Calculated properties

oxygen interstitial near the heterointerface of an amorphous Al₂O₃ film on amorphous InGaZnO₄ (depth of 0.5 Å in amorphous InGaZnO₄ from interface 1, 1 O neighbor(s) in charge state +2, 2 Ga and 1 Zn neighbor(s) in charge state -2) was studied in r²SCAN (remark: one site in one model; the glass itself may hold the carrier; the same calculation in HSE06 missed its lab check), where its transition level above valence band of amorphous InGaZnO4 (+2/+1) equals 0.30 eV and its transition level above valence band of amorphous InGaZnO4 (+1/0) equals 0.54 eV.
Within TASK, O vacancy near the amorphous SiO₂/amorphous InGaZnO₄ interface (model 2) (1.2 Å from interface 1 on the amorphous InGaZnO₄ side) (remark: one site in one model; the glass itself may hold the carrier; the defect moves or rebonds away from this site; a nearby site is lower; a lower structure may be missing; the same calculation in HSE06 missed its lab check) is found to have a transition level above valence band of amorphous InGaZnO4 (+2/0) of 2.16 eV.